| Compound | Symmetry | Case | Theory | Remark | Result |
|---|---|---|---|---|---|
| Ru6ZrP4 | P-6m2, no. 187 | neutral P antisite on the Ru site (P_Ru) (4-fold site), 33-atom cell, from the pure elements | r2SCAN+SOC | doubtful: it includes the strain energy of another functional's geometry | E_form 3.09 eV |
| La3Co2Ge4 | C2/m | As substituting for Ge (3-fold site), 1 in 12 | LDA | doubtful: it includes the strain energy of another functional's geometry | substitutional energy -0.75 eV |
| O3-type sodium titanium disulfide(11-20) surface | - | 13.9 Å film | HISS | - | electron work function 3.83 eV |
| TaRh | Pmma | (100) surface, 20.4 Å film | HSE06 | - | electronic DOS in a window of about ±0.2 eV centered on the Fermi energy 0.560 states/eV per atom |
| ordered Na0.5Li0.5BaH3 | P4/mmm, no. 123 | neutral Na antisite on the Li site (Na_Li), 40-atom cell, from the pure elements | PBEsol | - | E_form 0.97 eV |
| ordered Ge0.4Si0.6 | C2/c, no. 15 | - | HSE06 | - | volume 21.0 Å³ per atom |
| Cr2Ti2C3(110) surface | C2/m, no. 12 | 11.3 Å film | HSE12s | - | electron work function 2.84 eV |
| Al2Ag2Co(11-20) surface | R3m, no. 160 | 8.4 Å film | HSE06 | - | electron work function 4.30 eV |